Calculated properties

compound & symmetry & system & theory & result \\
\hline
monoclinic ordered Mg$_{0.5}$Cd$_{0.5}$Se$_{0.75}$Te$_{0.25}$ & #5 & - & MACE-MPA-0 (machine-learned potential) & ΔE$_{f}$ -0.87 eV/atom \\
orthorhombic BiInTi$_{6}$ & #38 & neutral Ti vacancy (site 2 of 4), pure-element reservoirs, 32-atom supercell & DFT-PBEsol & defect formation enthalpy ΔH$_{f}$ 1.47 eV \\
orthorhombic Ga$_{4}$Cu$_{2}$YCa & #38 & - & HSEsol & calculated energy gap 0.00 eV \\
tantalum ditelluride & - & 2D sheet & DFT-HSE06 & electron work function 5.03 eV \\